We ran HISS on interstitial Ni in monoclinic HfO2 [P21/c] (net spin 1 μB at charge -1 and 0 μB at charge -2) (remark: one charge is never the lowest (negative U); a lower electronic state was found; such values missed their lab check) and found that its relaxation energy (charge -1, from the geometry of charge -2) is 1.91 eV and its relaxation energy (charge -2, from the geometry of charge -1) is 1.45 eV.

We ran r²SCAN-D4/SMD//B3LYP-D4 on the aqueous cleavage of the Si-Sb bond of SiH2(OH)-SbH2 (a cluster model of antimony-doped silicon) by HF2⁻ with NH4⁺ (3 more waters included explicitly, 1 mol dm⁻³ etchant with its components already associated, proceeds associatively) (remark: this method missed its lab check) and found that its Gibbs energy of the reactant complex relative to the separated reactants (25 °C) is 21.9 kJ/mol, its Gibbs energy of the first transition state relative to the separated reactants (Si-F forms, 25 °C) is 45.3 kJ/mol, its Gibbs energy of the first intermediate relative to the separated reactants (adduct, 25 °C) is 32.9 kJ/mol, its Gibbs energy of the second transition state relative to the separated reactants (Si-Sb breaks, 25 °C) is 39.0 kJ/mol, its Gibbs energy of the second intermediate relative to the separated reactants (with the bond broken and a new group on the center, 25 °C) is 29.3 kJ/mol and its Gibbs energy of the product complex relative to the separated reactants (25 °C) is -70.8 kJ/mol.

When the band of the N-H stretch of hydrogen-bonded NH bonded to two Si (2 modes per cell) at the reacting site before the step O-H* + HfCl4 → O-HfCl3* + HCl on β-Si3N4(0001) with 6.0 OH and 6.0 NH per nm² (1.5 nm² cell) is calculated with r²SCAN+rVV10 (remark: such values missed their lab check in r2SCAN+rVV10; rough for a hydrogen-bonded group), the anharmonic wavenumber (Morse estimate) is 3239 cm-1.

When the band of the O-H stretch of OH bonded to Si (one mode per cell) at the reacting site after the step Hf-O-H* + ZrCl4 → Hf-O-ZrCl3* + HCl (earlier: HfCl4 binds at O-H and loses Cl as HCl, then H2O replaces the grafted group's Cl with OH, releasing HCl (three times)) on SiO<sub>2</sub>(101) (α-cristobalite, 4.9 single silanols/nm²) (slab model with a cell area of 1.6 nm²) is calculated with r²SCAN+rVV10 (remark: not checked against measurements; the product may have lower forms), the infrared intensity (per cell, field normal to the surface) is 3.6 km/mol.

We ran r²SCAN+rVV10//rev-vdW-DF2 on the reaction Rh(EtCp)(CO)2* → Rh(CO)2* + (EtCp)* on Rh(111) precovered with 5.7 NH per nm² (periodic surface cell of 1.57 square nanometres) (remark: the same calculation in rev-vdW-DF2 missed its lab check on clean surfaces' barriers; DFT didn't follow the whole path; the slab's lower magnetic state isn't used) and found that its activation barrier from the adsorbed reactant is 1.43 eV, its energy of the transition state relative to the gas-phase reactant is -1.57 eV and its energy of the transition state less that on the clean surface, both relative to the gas is 2.09 eV.

We ran r²SCAN ΔSCF on a Hf atom (bonded to 5 O at 1.94 to 2.25 Å and 1 H at 2.21 Å; bonded to the added H; 3.0 Å into the monoclinic HfO2(010) from the electrode's outer plane) at H on O's site (2.0 Å into the monoclinic HfO2(010) from the electrode's outer plane) in a stack of MIM structure with a monoclinic HfO<sub>2</sub>(010) dielectric, TiN(001) electrodes and 3.7 × 10¹⁴ cm⁻² of excess O (remark: atoms' shifts narrowly missed their lab check; one small model of the interface; a final state screened by an electron from the metal, up to 1 eV under the poorly screened one; the frozen core made Hf's shifts 21% too large in test molecules) and found that its core-level Hf 4f binding-energy shift (relative to the same atom without the defect) is 0.02 eV.

When a Ba<sub>Ge</sub> center in rutile GeO<sub>2</sub> [#136] is calculated with DFT (r2SCAN), the distance from the Ba atom to its nearest neighbour, O (charge 0) is 2.05 Å, the displacement of the Ba atom from the lattice site (charge 0) is 0.58 Å, the distance from the Ba atom to its nearest neighbour, O (charge -1) is 2.17 Å, the displacement of the Ba atom from the lattice site (charge -1) is 0.57 Å, the distance from the Ba atom to its nearest neighbour, O (charge -2) is 2.21 Å and the displacement of the Ba atom from the lattice site (charge -2) is 0.60 Å.

We ran HSE06 ΔSCF on r²SCAN+rVV10 geometries on an In atom (in C2H6In; bonded to 2 C, and to 2 O of the surface) of the adsorbed product of the step InMe3 → InMe2* + Me* on bare wurtzite ZnO(10-10) (coverage 0.75 per nm²) (remark: its lab check passed, but had no case like this; its calibration, in a metal, may not carry over; the product may have lower forms) and found that its core-level In 3d5/2 binding energy (from the vacuum level of the adsorbate-free surface, calibrated to one measured line) is 449.96 eV.

We ran r²SCAN+rVV10 with HSE06 band edges + a hydrogenic model with r²SCAN's band mass on a N<sub>Te</sub> center in monoclinic BiSbTe<sub>3</sub> [#10] (ordered alloy, 2n site with mixed 1 Sb / 2 Bi coordination, mean neighbour distance 3.04 Å) (remark: an unsure finite-size correction; spin-orbit coupling matters here, and is left out; this method missed its lab check) and found that its transition level above valence band (0/-1) is 0.00 eV and its transition level below conduction band (0/-1) is 0.60 eV.

We ran TASK on r²SCAN+rVV10 geometries on a shorted capacitor of polar (Pca21) HfO2 (111) between Ru(0001) electrodes (6 cation planes thick, hcp Ru strained to fit the film, abrupt single-domain model, polarization counted from cubic fluorite, with 1/2 O added for each outermost cation at its top interface, polarized away from the top interface) (remark: not checked against measurements) and found that its shift of the top interface's electron barrier from the stoichiometric interface's is 0.65 eV.

When the reaction HCOOH* → HCOO* + H* on Ru(10-15) precovered with 1.8 acac per nm² (1.69 nm² cell, acac: acetylacetonate) is calculated with RPBE//rev-vdW-DF2 (remark: the barrier may be far too high, as the path may not begin at the reactant's lowest pose; any barrier to entering the layer is left out), the energy of the transition state relative to the gas-phase reactant is -0.06 eV.

We ran HISS on interstitial H near the HfO<sub>2</sub>/In-terminated InP(001) interface (6.2 Å into the InP from interface 2, the lower cation-terminated (001) face of InP against HfO2, bonded to 1 P at charge +1, bonded to 1 In at charge -1, Fermi level at the VBM of InP, against H2 molecules) (remark: one site in one model; not checked against measurements) and found that its formation energy (charge 0) is 1.77 eV.

When an In atom (bonded to 5 O; 2.71 Å from the defect) at interstitial H (charge +1; as a hydroxyl; nearest metals Zn at 2.3 Å, In at 2.5 Å, In at 2.5 Å, In at 2.7 Å and In at 2.8 Å) in amorphous indium zinc oxide with an atomic In:Zn ratio of 1:3 is calculated with LAK on r²SCAN geometries (remark: such values missed their lab check, which had only other elements; a learned potential made the glass), the quadrupole coupling C_Q of ¹¹⁵In is -189 MHz.

We ran RPBE on rescaled PBEsol geometries on the (2 2 1) surface plane of cubic Pt [#225] (non-reconstructed, misoriented from the (111) plane) (remark: not checked against measurements) and found that its surface energy is 1.38 J/m². In the lab, Pt (Fm-3m) shows a mean surface energy of 2.28 J/m² (solid at melting point).

We ran LAK ΔSCF on r²SCAN geometries on an In atom (with a share of the trapped electrons; neighbours O at 2.04, 2.13, 2.16 and 2.38 Å; nearest metal In at 2.83 Å; 2.45 Å from the defect) at interstitial H (charge -1; as a hydroxyl; nearest metals In at 2.4 Å, Zn at 2.5 Å, In at 2.7 Å, In at 2.9 Å and In at 2.9 Å) in amorphous indium zinc oxide with an atomic In:Zn ratio of 5:1 (remark: not checked against measurements; a learned potential made the glass; it may ionize in a larger cell; metals trap two of the electrons, and in HSE06 such forms are almost never as stable as charge +1; without the cell's charged background, about 0.2 eV higher per unit of positive charge) and found that its core-level In 3d binding-energy shift (relative to its element's mean in the defect-free film) is -0.55 eV.

We ran r²SCAN-D4//ωB97X-D3(BJ) on the vapor-phase oxidative addition (OA) step Ir(CH<sub>2</sub>CHCH<sub>2</sub>)(CO)<sub>2</sub> + HI → IrH(CH<sub>2</sub>CHCH<sub>2</sub>)I(CO)<sub>2</sub> (remark: the same calculation in ωB97M-V missed its lab check on transition metals' reaction enthalpies; the path may end in a higher isomer of the product) and found that its reaction enthalpy at 298 K is -107.3 kJ/mol.

When Zr diffusion in fcc Cu (bulk) is calculated with RPBE (remark: the same calculation in r2SCAN missed its lab check), the migration barrier of the pair of substitutional Zr and a vacancy on Cu sites is 0.58 eV.

We ran RPBE//rev-vdW-DF2 on the reaction Ir(C2H4)2(Cp)* → Ir(C2H4)(Cp)* + C2H4* on Ir(211) precovered with 4.4 CO per nm² (1.82 nm² cell) (remark: the barrier may be far too high, as the path may not begin at the reactant's lowest pose; any barrier to entering the layer is left out) and found that its energy of the transition state relative to the gas-phase reactant is 0.80 eV.

We ran RPBE on migration of the Pt<sub>Zr</sub>–Va<sub>Zr</sub> pair in rock salt ZrN [#225] (path: the lowest for long-range travel) (remark: not checked against measurements) and found that its lowest principal value of the saddle's elastic dipole less the ground state's orientation average (positive if it expands the crystal) is -1.7 eV, its middle principal value of the saddle's elastic dipole less the ground state's orientation average (positive if it expands the crystal) is 4.7 eV and its highest principal value of the saddle's elastic dipole less the ground state's orientation average (positive if it expands the crystal) is 15.1 eV.

We ran HSE06 on r²SCAN geometries on an H atom (neighbours Ga at 1.79 Å (which has 3 O), In at 1.92 Å (4 O); nearest O at 2.75 and 2.82 Å) at an O vacancy holding one H (charge 0; as H on metal; the missing O was bonded to 1 In, 1 Ga and 1 Zn; nearest metals In at 2.0 Å, Zn at 2.2 Å, Ga at 2.4 Å, Zn at 3.1 Å and Zn at 3.2 Å) in amorphous In-Ga-Zn oxide (In:Ga:Zn = 1:1:2) (remark: not checked against measurements; a learned potential made the glass; it may ionize in a larger cell; this form is never the stable one in HSE06) and found that its isotropic ¹H hyperfine coupling is 6.7 MHz, its principal ¹H hyperfine value (smallest in size) is -2.1 MHz, its principal ¹H hyperfine value (middle in size) is -3.4 MHz and its principal ¹H hyperfine value (largest in size) is 25.6 MHz.

We ran hybrid DFT (HSE06) on a F<sub>i</sub> center in B3 AlP (defect charge of -1) and found that its distance from F to Al (the 2 nearest Al) is 2.02 Å, its distance from F to Al (the 3rd to 4th nearest Al) is 2.42 Å, its distance from F to P (the nearest P) is 2.73 Å, its distance from F to P (the 2nd to 5th nearest P) is 2.83 Å and its distance from F to P (the 6th nearest P) is 2.94 Å.

When the (Sc<sub>Al</sub>–Va<sub>N</sub>) defect complex in AlN (charge -2, spin 1/2, about C1 symmetry, nucleus: Al with 4 N at 1.86 to 1.90 Å, 5.27 Å from the atom with the most spin) is calculated with r²SCAN on HSE06 geometries (remark: the isotropic part lacks core polarization), the isotropic ²⁷Al hyperfine coupling a is 30.6 MHz and the axial ²⁷Al hyperfine coupling b (A∥ = a + 2b) is 1.99 MHz.

When a Zn atom (neighbours O at 1.95, 1.99 and 2.07 Å; H at 1.62 Å; nearest metal Zn at 2.95 Å; 1.62 Å from the defect) at an O vacancy holding two H (charge 0; as two H on metals; the missing O was bonded to 2 In and 2 Zn; nearest metals Zn at 1.9 Å, In at 2.4 Å, Zn at 2.6 Å, In at 2.8 Å and Zn at 3.0 Å) in amorphous indium zinc oxide with an atomic In:Zn ratio of 1:2 is calculated with LAK on r²SCAN geometries (remark: such values missed their lab check; a learned potential made the glass), the quadrupole coupling C_Q of ⁶⁷Zn is 19.0 MHz and the field-gradient asymmetry η is 0.67.

When an ordered monolayer of C6H6O (R-OH → RO* + H*, R = phenyl, H* on a surface anion) on bare tetragonal SrTiO3(001), TiO2-ended (3.3 molecules/nm², 1 per cell) is calculated with BEEF-vdW on rev-vdW-DF2 geometries (remark: this kind of calculation missed its lab check; such changes were mostly too negative), the change in work function on coating (the step in the vacuum level, with no band bending) is -0.24 eV.